Calculated properties

PBE run on orthorhombic MnB4 (Immm, #71), spin polarisation off finished: calculated bandgap energy = 0.00 eV
LDA run on tetragonal LaMnZn2 (P4/mmm, #123), -3% strain applied along the [100] axis finished: electronic DOS in a window of about ±0.2 eV centered on the Fermi energy = 0.807 states/eV per atom, spin polarization near EF = -10.48 %, largest local spin magnetic moment μ_spin = 3.067 Bohr magnetons
PET-OMat-S+D3(BJ) (machine-learned potential) run on rhombohedral Zn7S4Se3 (R3m, #160), R3m chemical order, 14% hetero-pairs finished: formation energy = -0.77 eV atom⁻¹
PBEsol run on Hf2ZrSnS8, sheet, at the lattice parameters of Hf2TiSnS8 finished: mean nearest-neighbor separation = 2.514 angstrom, z_max − z_min of the atomic positions = 3.253 angstrom, mean Zr-site bond distance (CN = 6) = 2.534 angstrom
LAK run on cubic GeC7 (P-43m, #215) finished: hole effective mass (harmonic mean over directions) = 0.336 m_0
MACE-MPA-0 (machine-learned potential) run on trigonal Pb3Se2Te (P-3m1, #164), biaxially strained by -1.5% in the (0001) plane finished: E_strained − E_unstrained = 2.622 meV/atom, ⟨σ∥⟩ (tension positive) = -0.883 GPa
LDA run on buetschliite (K2CaC2O6) finished: effective mass of electrons = 1.07 m_0
SevenNet-l3i5 (machine-learned potential) run on rhombohedral Mg3AlGaO6 (R3m, #160) finished: min. optical phonon freq. at Γ (imag. as negative) = 77.93 cm^-1